DFT results

- Y3PtPd2Sn3(10-10) surface (space group P-62m), 19.3 Å film: HSEsol E_vac − EF 3.2 eV